First-principles data

crystal  space group  case  method  remark  result
Ag2GeS3  Imm2, orthorhombic  electrons in the conduction band  r2SCAN with spin–orbit coupling  The undoped crystal's own electrons and holes change the coefficient by 10 μV/K or more up to 10¹⁸ per cm³ at 300 K, up to 10¹⁹ at 600 K and up to 10¹⁹ at 900 K, and the second set's often at heavier doping and lower temperature too. Those values hang on the gap, and on giving electrons and holes the same relaxation time. r2SCAN usually makes a gap too narrow. HSE06 gives these bands a gap of 0.80 eV  Seebeck coefficient at 300 K (doping 1e+18 per cm³) -224 μV/K; Seebeck coefficient at 300 K (doping 1e+19 per cm³) -100 μV/K; Seebeck coefficient at 300 K (doping 1e+20 per cm³) -55 μV/K
Hf(CN2)2  Pbcn, orthorhombic  electrons in the conduction band  HSE06 with spin–orbit coupling  -  Seebeck coefficient at 300 K (doping 1e+18 per cm³) -509 μV/K; Seebeck coefficient at 300 K (doping 1e+19 per cm³) -314 μV/K; Seebeck coefficient at 300 K (doping 1e+20 per cm³) -143 μV/K; Seebeck coefficient at 300 K (doping 1e+21 per cm³) -77 μV/K
AgCdInS3  Cm, monoclinic  valence-band holes  HSE06 with spin–orbit coupling  -  Seebeck coefficient at 300 K (doping 1e+18 per cm³) 582 μV/K; Seebeck coefficient at 300 K (doping 1e+19 per cm³) 384 μV/K; Seebeck coefficient at 300 K (doping 1e+20 per cm³) 186 μV/K; Seebeck coefficient at 300 K (doping 1e+21 per cm³) 34 μV/K
Sr2CaP2  Cmc21, orthorhombic  electrons in the conduction band  HSE06 with spin–orbit coupling  -  Seebeck coefficient at 300 K (doping 1e+18 per cm³) -401 μV/K; Seebeck coefficient at 300 K (doping 1e+19 per cm³) -212 μV/K; Seebeck coefficient at 300 K (doping 1e+20 per cm³) -70 μV/K; Seebeck coefficient at 300 K (doping 1e+21 per cm³) -46 μV/K